DFT results

transition-state theory on PBEsol with r2SCAN+rVV10's prefactor gives a single titanium adatom at an A-type step, with its square microfacet, on Al(111) (remark: the same calculation in r2SCAN+rVV10 missed its lab check on barriers; the adatom is metastable, as it's lower once it enters or rearranges the surface) a hop-over (roll-over) step-descent rate per path at 25 °C of 2.3e-05 s⁻¹, a hop-over (roll-over) step-descent rate per path at 100 °C of 0.068 s⁻¹, a hop-over (roll-over) step-descent rate per path at 250 °C of 600 s⁻¹ and a hop-over (roll-over) step-descent rate per path at 400 °C of 94000 s⁻¹.
r2SCAN+rVV10 gives the band of the bend of OH bonded to Al (mixed with the Al-O stretch of OH bonded to Al; the higher in wavenumber of 2 such; one mode per cell) at the reacting site after the step O-H* + MoO2Cl2 → O-MoO2Cl* + HCl on AlN(10-10) with OH and H coadsorbed one per site on all first-layer Al and N atoms respectively (A_cell = 0.9 nm²) (remark: the product may have lower forms) a harmonic frequency of 812 1/cm.